DFT results

Formula  System  Theory  Remark  net Bader charge of the ruthenium atom in the ground state [e]  Atoms-in-molecules (AIM) charge on Ru with the core vacancy present and its charge counted [e]
adsorbate-free Ru (0001) facet  surface Ru atom (bonded to 9 Ru, and to Ga of the adsorbate; level with the adsorbate-free surface's top heavy atom; one of 3 alike) beside reacted GaEt3 (split into C2H5Ga (on Ru) and 2 × C2H5 (on Ru)), coverage 0.99 per nm²  r²SCAN on r²SCAN+rVV10 geometries  other products may be lower  -0.17  -0.44